Computed values

PET-OMAD-S (machine-learned potential) gives MoRu3Ge4 (R3) a formation energy of -0.3 eV per atom.
PBEsol gives Co4PtNi8 (C2/m) a formation energy of 0.0 eV per atom.
PET-MAD-S 1.6 (machine-learned potential) gives TaNb2Ru3GeSi2 (Amm2) a formation energy of -0.6 eV per atom.
OFR2 gives Sc8Ni6InSn (P2/m) (remark: doubtful: it includes the strain energy of another functional's geometry) a formation energy of -0.5 eV per atom.
r2SCAN predicts that La6SbBiAs4 (C2) (remark: doubtful: it includes the strain energy of another functional's geometry) has a formation energy of -1.7 eV per atom.
PET-OMat-S (machine-learned potential) predicts that V4Pd (Fmmm) has a formation energy of -0.1 eV per atom.
r2SCAN predicts that Sn5Se5S (C2/m) has a formation energy of -0.4 eV per atom.
HSE06 gives Pd20Te7 (R-3) a formation energy of -0.5 eV per atom.
r2SCAN gives InLuO3 (Cmcm) a formation energy of -2.8 eV per atom.
optPBE-vdW gives Mg2ZnO3 (P2/m) a formation energy of -2.5 eV per atom.
SevenNet-l3i5+D3(BJ) (machine-learned potential) predicts that Sc4GeO8 (C2/m) has a formation energy of -3.1 eV per atom.
r2SCAN gives Ti2Sn (P63/mmc) a formation energy of -0.4 eV per atom.
SCAN+rVV10 gives SnSi2Ge3 (C2/m) (remark: doubtful: it includes the strain energy of another functional's geometry) a formation energy of 0.1 eV per atom.
PBEsol gives Mg2Hg3Zn2Te7 (Cm) a formation energy of -0.4 eV per atom.
HSE06 predicts that Na5AuBrCl3 (Cm) has a formation energy of -1.5 eV per atom.
HSE06 predicts that an isolated sheet of Cu2CrSe4 (P-42m) (1 layer) (remark: doubtful: it includes the strain energy of another functional's geometry) has a formation energy of -0.1 eV per atom.